{"compound": "tetragonal Ba2BiORb", "space_group": "P4/mmm", "method": "r²SCAN+rVV10", "m_e* [m_0]": 0.17}
{"compound": "monoclinic C16H20S2Si2", "space_group": "P21/c", "method": "r²SCAN+rVV10", "m_e* [m_0]": 3.50}
{"compound": "Ni(NH2SO3)2·4H2O", "space_group": "P-1", "method": "r²SCAN+U+rVV10", "m_e* [m_0]": 29.00}
{"compound": "triclinic AcAgF8K2", "space_group": "P-1", "method": "r2SCAN", "m_e* [m_0]": 35.00}
{"compound": "ilmenite-type O3SbTl", "method": "r²SCAN+rVV10", "m_e* [m_0]": 1.70}
{"compound": "monoclinic CdCl6Zn2", "space_group": "C2/c", "method": "r²SCAN+rVV10", "m_e* [m_0]": 0.49}
{"compound": "PoO2", "space_group": "Fm-3m", "method": "r2SCAN", "m_e* [m_0]": 0.32}
{"compound": "orthorhombic AcN6P3", "space_group": "Ibam", "method": "r2SCAN", "m_e* [m_0]": 0.74}